Calculated properties

We ran optB86b-vdW on r²SCAN geometries on Ni migration by the vacancy mechanism in Ru2Al3 (space group I4/mmm) (on Al's site, paired with a vacancy of Al) (remark: the same calculation in r2SCAN missed its lab check; an upper bound) and found that its diffusion activation energy at constant vacancy concentration is 0.74 eV.
We ran r²SCAN+rVV10 on aniline adsorbed on bare zinc-blende ZnS(110) (coverage 0.82 per nm², intact) and found that its Bader charge on the adsorbate (net, positive for electron loss) is 0.11 e and its adsorbate-induced shift of the vacuum level is -0.87 eV.
We ran ωB97M-V/SMD//B3LYP-D4 on the TS3 structure on the aqueous-phase pathway for Ge–Si scission of Ge(SiH₃)₂(OH)-SiH₃ (a molecular model of SiGe) by the NH₂O⁻ anion (3 further explicit waters, etchant at 1 mol/L, associative path; at this point: H transfer) and found that its charge of the central Ge in Knizia's intrinsic atomic orbital scheme is 0.81 e and its q_IAO(leaving Si) is -0.01 e.
When a Zn atom (bonded to 3 O; 3.58 Å from the defect) at an O vacancy holding one H (charge +1; as H on metal; the missing O was bonded to 1 In and 2 Zn; nearest metals Zn at 1.8 Å, In at 2.1 Å, Zn at 2.4 Å, Zn at 3.4 Å and Zn at 3.5 Å) in amorphous indium-zinc oxide (1:1 In:Zn) is calculated with LAK on r²SCAN geometries (remark: such values missed their lab check; a learned potential made the glass; the structure isn't a minimum in HSE06), the ⁶⁷Zn quadrupole coupling C_Q (eQV_zz/h) is 51.5 MHz.
We ran PBEsol on HSE06 geometries on Ca substituting for Ga adjacent to As substituting for N in α-gallium(III) nitride (charge +2, spin 1/2, about C1 symmetry, nucleus: Ga with 3 N at 1.91 to 1.93 Å and 1 As at 2.36 Å, 2.36 Å from the atom with the most spin) and found that its CQ(⁶⁹Ga) is 23.3 MHz and its Voronoi spin population of the atom is 0.030 electrons.
When Ni_ads on free-standing monolayer penta-PdS₂ is calculated with DFT-HSE06 (remark: such sites, shapes and spins missed their lab check), the total spin moment, charge state +1 is 1 Bohr magnetons, the Ni–S bond length to the nearest neighbor (q = +1) is 2.35 angstrom, the Ni atom height h relative to the outer atomic plane of the sheet at charge +1 is 0.86 angstrom, the Ni Bader charge, charge state +1 is 0.59 e, the total spin moment, charge state 0 is 2 Bohr magnetons and the Ni–S bond length to the nearest neighbor (q = 0) is 2.09 angstrom.
We ran r²SCAN+rVV10 on SiMe3(NMe2) adsorbed on bare α-Al2O3(1-102) (coverage 0.82 per nm², intact) (remark: not checked against measurements) and found that its binding energy to the surface (negative if bound) is -1.79 eV.
We ran DFT-r2SCAN on tetragonal silicon dioxide (space group P4₁2₁2, No. 92) (α-cristobalite structure, in tension along [110], other stresses relaxed) (remark: the structure may change to another form before the highest stress; past the first instability in r2SCAN) and found that its true stress in tension at 37.5% strain is 45.1 GPa, its true stress in tension at 40% strain is 49.3 GPa, its true stress in tension at 42.5% strain is 53.4 GPa, its true stress in tension at 45% strain is 57.3 GPa, its true stress in tension at 47.5% strain is 60.9 GPa and its true stress in tension at 50% strain is 64.3 GPa.
We ran PBE0-D3(BJ)/SMD//B3LYP-D4 on the combined attack of HF and H₃O⁺ on a SiH₂(GeH₃)-GeH₃ cluster representing SiGe with Si–Ge bond rupture in aqueous medium (3 further explicit waters, etchant at 1 mol/L, its parts already together, associative path) (remark: this method missed its lab check; in ωB97M-V/SMD it lies below a neighboring minimum, so is no barrier from that side) and found that its Gibbs free energy change at 25 °C from the separated reactants to the third transition state (2 H transfers) is 127.3 kJ mol⁻¹.
We ran DFT-r2SCAN on a vacancy of O next to interstitial H in HfZrO4 (space group Pc) (on the O site with 2 Hf + 1 Zr neighbours at a mean 2.11 Å, net spin 0 μB at charge +3 and 1 μB at charge +2) (remark: one charge is never the lowest (negative U); the pair isn't bound at some charges; such energies were too low in their lab check) and found that its Eem for electron capture at q = +3 (vertical, if radiative) is 0.48 eV and its vertical optical transition energy for electron ionization at q = +2 is 2.68 eV.
We ran transition-state theory with Eckart tunneling on ωB97M-V//ωB97X-D3(BJ) on the gas-phase protolysis MoO2(acac)2 + HN(CH3)2 → MoO2(N(CH3)2)(acac) + Hacac (Hacac: acetylacetone (enol), acac: acetylacetonate) (remark: this method missed its lab check on rates) and found that its log10(k∞/k_coll) at 100 °C is -7.8, its log10(k∞/k_coll) at 200 °C is -7.5, its log10(k∞/k_coll) at 300 °C is -7.2 and its log10(k∞/k_coll) at 400 °C is -7.0.
We ran DFT-HSE06 on a substitutional O atom adjacent to a substitutional Mg atom in cubic diamond (carbon) (charge +2, spin 1, about C3v symmetry, nucleus: C with 3 C at 1.48 to 1.49 Å and 1 Mg at 1.87 Å, with the most spin, mean of 3 alike) and found that its principal ¹³C hyperfine coupling constant of smallest magnitude is 5.48 MHz, its principal ¹³C hyperfine coupling constant of intermediate magnitude is 6.02 MHz, its ¹³C hyperfine principal value Azz (largest in magnitude) is 80.3 MHz and its core contribution to A_iso(¹³C) is -29.3 MHz.
We ran HSE06-D3(BJ)//r²SCAN+rVV10 on the reaction Hf(CH3)4* → Hf vacancy + Hf(CH3)4(g) at a top Hf atom (originally bonded to 6 F) on HfF₄(1̄11) slab (1.78 nm² cell) (remark: not checked against measurements) and found that its etch product desorption energy is 1.52 eV.
When an O atom (bonded to 2 Ga and 2 Zn; 2.69 Å from the defect) at an O vacancy holding one H (charge +1; as H on metal; the missing O was bonded to 3 Ga; nearest metals Ga at 1.9 Å, Ga at 2.0 Å, Ga at 2.3 Å, Ga at 3.4 Å and Ga at 3.4 Å) in amorphous gallium-zinc oxide (5:1 Ga:Zn) is calculated with HSE06 on r²SCAN geometries (remark: such values missed their lab check; a learned potential made the glass), the ¹⁷O quadrupole coupling constant (C_Q) is -2.50 MHz.
When the reaction Si-C + CH3OH → Si-OCH3 + H-C of one molecule with one Si-C bond in amorphous SiOC (9 at.% C, no H, modeled as Si₄₂C₁₀O₆₄) (at one 1.95 Å bond picked as typical, with the attacked Si bonded to 2 O and 2 C, and the leaving C to 4 Si at angles of 96°, 103° and 127° to the bond) is calculated with PBE0-D3(BJ) on r²SCAN+rVV10 geometries (remark: barely checked against measurements; the glass is a bond-switching model; probably about 0.2 eV too low, to judge by coupled cluster on molecules), the TS energy (relative to the isolated molecule and bare glass) is 1.82 eV and the Ea (from the molecule's lowest state next to the bond) is 2.41 eV.
When Cl on O's site in amorphous InGaZnO4 (at an O site originally bonded to Ga at 1.83 Å, Zn at 1.93 Å, Zn at 1.96 Å, Fermi level at the conduction band minimum, against ½Cl2 and ½O2) is calculated with HISS (remark: a learned potential made the glass; not checked against measurements; one site in one model; includes a lasting rearrangement of the glass), the formation energy in charge state +1 is 0.62 eV.